Calculated properties

[r²SCAN+rVV10] a single Cu adatom on Ta(110): distance to the closest Ta atom at the energetically most favorable site = 2.56 angstrom, adatom height at the lowest-energy site, relative to the outermost atom of the clean surface = 1.89 angstrom, Bader charge q in the most favorable site = -0.45 e, abs(μ_spin) on the adatom (Hirshfeld, lowest site) = 0.00 μB